DFT results

According to DD-r²SCANH, Ge1 Te2 in Fdd2 (-3% biaxial strain in the (001) plane) has a calculated band gap of 1.34 eV. When Ge1 Te2 (cubic) is measured, the optical gap is 0.7 eV (film, annealed at 200 °C, crystallised, some Te-Te bonds, Tauc plot).

According to rev-vdW-DF2, BaCa3ZnTe5 in Cm has a calculated band gap of 1.23 eV.

According to HISS, TiNb2 in P63/mmc has a calculated band gap of 0.00 eV.

According to DFT-HSE06, Mg3 N2 in R-3c (+1% uniaxial strain along [0001]) has a calculated band gap of 2.30 eV. When unstrained Mg3 N2 (anti-bixbyite, Ia-3) is measured, the band gap is 2.8 eV.

According to r²SCAN+rVV10, half-Heusler HfRhAs in F-43m has a calculated band gap of 0.76 eV.

At the r²SCANh level, BaAgBiS3 in P21/m shows a calculated band gap of 1.94 eV.

According to DFT-HSE06, Al4 As4 Ga2 N1 P1 in Cm has a calculated band gap of 1.07 eV.

At the DFT-HSE06 level, Ag1 In1 S4 Sn1 in I-4 shows a calculated band gap of 2.28 eV.

At the DFT-HSE06 level, Al1 As1 B3 P3 in Amm2 shows a calculated band gap of 0.50 eV.

According to DFT-HSE06, Rb2LuGaBrCl5 in P1 has a calculated band gap of 4.76 eV.

According to DFT-HSE06, Ga2AlP3 in P3m1 (+2% biaxial strain in the (0001) plane, other dimensions held) has a calculated band gap of 2.25 eV.

At the DFT-HSE06 level, Al1 In1 P1 Sb1 in Pmm2 shows a calculated band gap of 0.93 eV.

According to DD-r²SCANH, Hf1 La1 Na1 O4 in P4/nmm has a calculated band gap of 6.09 eV.

At the r²SCAN+D4 level, As1 B1 Ga1 N1 in P3m1 shows a calculated band gap of 0.00 eV.

At the DFT-r2SCAN level, As2 Mo1 Ta1 in Imm2 (+2% biaxial strain in the (100) plane) shows a calculated band gap of 0.00 eV.

According to DFT-HSE06, Cu2 Hg1 In2 S2 Se3 in Cm has a calculated band gap of 0.70 eV.

According to DFT-r2SCAN, PtAg2Zn3 in P4/mmm has a calculated band gap of 0.00 eV.

At the DFT-PBEsol level, Al5 In1 Sb6 in P3m1 shows a calculated band gap of 0.58 eV.

At the DFT-HSE06 level, perovskite-type RbTaO₃ shows a calculated band gap of 3.41 eV.

According to DFT-PBEsol, Ag2 Ir1 Y3 in P-3m1 has a calculated band gap of 0.00 eV.

At the optPBE-vdW level, Ge2 Pb1 in I4₁/amd shows a calculated band gap of 0.00 eV.

At the DFT-PBEsol level, Ge1 Li2 Se3 in Imm2 shows a calculated band gap of 0.58 eV.

At the evGW@r²SCAN level, Bi1 C2 O3 in C2/m shows a calculated band gap of 4.70 eV.

At the DFT-PBEsol level, Ag2 O1 in Cmcm (remark: doubtful: the gap is so narrow that the bands may be crossed or inverted) shows a calculated band gap of 0.14 eV. Experimentally, Ag2 O1 (Pn-3m) has a band gap of 1.35 eV (approximate).

At the DFT-HSE06 level, MnSe2 in P63/mmc (remark: not the ground state) shows a calculated band gap of 0.00 eV.

According to MS-PBEl, C2 Hf1 Si1 in P6₃mc has a calculated band gap of 1.25 eV.

At the DFT-PBEsol level, Ge1 Hf1 Ir1 Li1 in F-43m (on the lattice of LiHfIrSn) shows a calculated band gap of 0.47 eV.

At the optB88-vdW level, La1 N1 Pt1 Si1 in P4/nmm shows a calculated band gap of 0.00 eV.

According to r²SCAN+SOC, As2 Ba1 Cu4 in Cmmm (at 15 GPa) has a calculated band gap of 0.00 eV.

At the DFT-r2SCAN level, Mo3 Nb4 Ni1 in Pmmm shows a calculated band gap of 0.00 eV.

According to BEEF-vdW, In2 Ni1 Pd1 Zn2 Zr2 in P-4m2 has a calculated band gap of 0.00 eV.

At the PBE0-1/3 level, Al1 Ga1 In2 O6 in P-6m2 (at 5 GPa) shows a calculated band gap of 5.23 eV.